Na3BrI2 (I4/mmm), (110) slab, 9.4 Å film by HSE06 => mean distance to the nearest neighbour 3.035 Å, distance between the film's outermost nuclei 6.665 Å, shortest distance between two atoms 2.919 Å
InSe, (001) film, about 9 Å thick, with Ga for the outermost In by PBEsol => mean distance to the nearest neighbour 2.658 Å, height between the outermost atoms 5.358 Å, distance from a replaced site to the nearest atom of the rest of the film 2.637 Å
CeOBiS2 (P4/nmm), (100) surface, 8.0 Å film by PBEsol => mean distance to the nearest neighbour 2.456 Å, distance between the film's outermost nuclei 6.287 Å, shortest distance between two atoms 2.178 Å
Sc2As (P-62m), (10-10) slab, 6.3 Å film by r2SCAN => mean distance to the nearest neighbour 2.729 Å, distance between the film's outermost nuclei 4.741 Å, shortest distance between two atoms 2.684 Å
Sc2PtSn, (110) film, about 9 Å thick (on the ordered crystal's own axes), with Hf for the outermost Sc by PBEsol => mean distance to the nearest neighbour 2.774 Å, height between the outermost atoms 7.569 Å, distance from a replaced site to the nearest atom of the rest of the film 2.674 Å
MoNi2Si3 (R3m), (11-20) surface, 5.6 Å film by r2SCAN => mean distance to the nearest neighbour 2.299 Å, distance between the film's outermost nuclei 3.989 Å, shortest distance between two atoms 2.241 Å
In3YLa2Te6 (C2/m), (010) slab, 20.0 Å film by HSE06 => mean distance to the nearest neighbour 3.183 Å, distance between the film's outermost nuclei 18.08 Å, shortest distance between two atoms 3.063 Å
Be2CaP2 (P-3m1), (11-20) slab, 9.3 Å film by HSE06 => mean distance to the nearest neighbour 2.292 Å, distance between the film's outermost nuclei 7.617 Å, shortest distance between two atoms 2.083 Å
B4PAs2Sb (Cm), (010) surface, 8.5 Å film by r2SCAN => mean distance to the nearest neighbour 2.010 Å, distance between the film's outermost nuclei 7.585 Å, shortest distance between two atoms 1.897 Å
ZrHfAsP (P-6m2), (11-20) slab, 7.4 Å film by r2SCAN => mean distance to the nearest neighbour 2.542 Å, distance between the film's outermost nuclei 5.951 Å, shortest distance between two atoms 2.458 Å
Ni5Si (P-62m), (10-10) slab, 3.7 Å film by r2SCAN => mean distance to the nearest neighbour 2.332 Å, distance between the film's outermost nuclei 2.303 Å, shortest distance between two atoms 2.293 Å
ZnSc6Te2 (P-62m), (10-10) slab, 20.0 Å film by r2SCAN => mean distance to the nearest neighbour 2.871 Å, distance between the film's outermost nuclei 18.10 Å, shortest distance between two atoms 2.710 Å